formula, space group, method, total magnetic moment per atom [μ_B/atom]
Ni₂MgO₃, C2/m, PBEsol+SOC, 0.00